cubic molybdenum (Im-3m), under [110] uniaxial compressive stress; DFT (r2SCAN); d(Mo–Mo) of the most stretched bond at a compressive strain of 0%: 3.151 Å; d(Mo–Mo) of the most stretched bond at a compressive strain of 0.8%: 3.156 Å; d(Mo–Mo) of the most stretched bond at a compressive strain of 2%: 3.164 Å; d(Mo–Mo) of the most stretched bond at a compressive strain of 4%: 3.181 Å; d(Mo–Mo) of the most stretched bond at a compressive strain of 6%: 3.202 Å; d(Mo–Mo) of the most stretched bond at a compressive strain of 8%: 3.228 Å